Simulation summary

Crystal & Space group & Theory & Remark & Result \\
\hline
orthorhombic samarium gallium oxide (Sm$_{3}$GaO$_{6}$) & Cmc2$_{1}$ & r2SCAN & signs depend on the cell's orientation & Pockels coefficient (r33) 1.98 pm/V; Pockels coefficient (r23) -1.20 pm/V; Pockels coefficient (r51) -1.19 pm/V; Pockels coefficient (r13) -1.05 pm/V; Pockels coefficient (r42) -0.81 pm/V \\
hexagonal CA6 & P6$_{3}$mc & r2SCAN & signs depend on the cell's orientation & Pockels coefficient (r33) 0.76 pm/V; Pockels coefficient (r51) -0.62 pm/V; Pockels coefficient (r13) -0.11 pm/V \\